r2SCAN meta-GGA run on SiO2 (space group P4_12_12), α-cristobalite, uniaxial tension along [001], other stresses relaxed (remark: past the first instability in r2SCAN) finished: true stress in tension at 16.2% strain = 8.94 GPa, true stress in tension at 17.5% strain = 10.4 GPa, true stress in tension at 20% strain = 13.5 GPa, true stress in tension at 22.5% strain = 16.8 GPa, true stress in tension at 25% strain = 20.5 GPa, true stress in tension at 27.5% strain = 24.2 GPa
r2SCAN meta-GGA run on ScAl3 (space group Pm-3m), L1_2, 8 GPa constant pressure, tensile load along [111], other stress components relaxed, stress and strain referenced to the state under pressure finished: true stress in tension at 1% strain = 2.49 GPa, true stress in tension at 2.5% strain = 5.86 GPa, true stress in tension at 5% strain = 10.7 GPa, true stress in tension at 7.5% strain = 14.7 GPa, true stress in tension at 10% strain = 18.0 GPa, true stress in tension at 12.5% strain = 20.8 GPa
RPBE run on GaAs (space group F-43m), ordered alloy with N substituting for 1 of 8 As atoms, electrically neutral F-43m cell of Ga8As7N, tensile test along [111], fully relaxed apart from the imposed strain finished: true stress in tension at 1% strain = 1.10 GPa, true stress in tension at 2.5% strain = 2.67 GPa, true stress in tension at 3.8% strain = 3.89 GPa, true stress in tension at 4.4% strain = 4.37 GPa, true stress in tension at 5% strain = 4.81 GPa
RPBE run on Cu (space group Fm-3m), ordered alloy with Se substituting for 1 of 16 Cu atoms, Cu15Se, no net charge, symmetry Im-3m, stretched along [110], other stresses zero finished: true stress in tension at 10% strain = 3.49 GPa
RPBE run on ZnO (space group P6_3mc), wurtzite phase, tensile loading in the [0001] direction under 8 GPa constant confining pressure, remaining stresses relaxed, stress and strain measured from the hydrostatically compressed state finished: true stress in tension at 21.2% strain = 25.4 GPa, true stress in tension at 22.5% strain = 13.2 GPa
RPBE run on NbN (space group Fm-3m), [211] tensile deformation with full transverse and shear relaxation (remark: in r2SCAN the structure is unstable, or nearly so, even before it's strained) finished: true stress in tension at 1% strain = 2.11 GPa, true stress in tension at 2.5% strain = 5.46 GPa, true stress in tension at 5% strain = 10.9 GPa, true stress in tension at 7.5% strain = 15.2 GPa, true stress in tension at 10% strain = 17.4 GPa, true stress in tension at 12.5% strain = 19.9 GPa
r2SCAN meta-GGA run on Mo (space group Im-3m), ordered alloy with La substituting for 1 of 16 Mo atoms, neutral Mo15La supercell, space group Pm-3m, uniaxial tension along [100], transverse stresses relaxed finished: true stress in tension at 10.5% strain = 24.0 GPa, true stress in tension at 11.2% strain = 23.8 GPa, true stress in tension at 11.9% strain = 23.6 GPa, true stress in tension at 12.5% strain = 23.0 GPa
RPBE run on WC (space group P-6m2), WC structure, under uniaxial tensile stress along [2-1-13] (remark: past the first instability in r2SCAN) finished: true stress in tension at 15% strain = 54.5 GPa, true stress in tension at 17.5% strain = 54.8 GPa, true stress in tension at 18.8% strain = 54.2 GPa, true stress in tension at 20% strain = 52.8 GPa
RPBE run on NiAl (space group Pm-3m), in tension along [221], other stresses relaxed (remark: past the first instability in r2SCAN) finished: true stress in tension at 10% strain = 15.9 GPa, true stress in tension at 12.5% strain = 17.8 GPa, true stress in tension at 15% strain = 19.1 GPa, true stress in tension at 17.5% strain = 19.5 GPa, true stress in tension at 20% strain = 19.6 GPa, true stress in tension at 22.5% strain = 19.3 GPa
RPBE run on ZrSi2 (space group Cmcm), C49 phase (c < a < b setting), uniaxial tension along [100], lateral stresses relaxed (remark: past the first instability in r2SCAN) finished: true stress in tension at 23.8% strain = 21.8 GPa, true stress in tension at 25% strain = 21.0 GPa
DFT (PBEsol) run on NiSi (space group Pnma), MnP structure with b < a < c, strained uniaxially along the (001) normal, no lateral cell relaxation (remark: not well converged with the k-mesh, so an early peak may not be real; past the first instability in r2SCAN) finished: true stress in tension at 12% strain = 19.9 GPa, true stress in tension at 15% strain = 21.8 GPa, true stress in tension at 16.9% strain = 21.9 GPa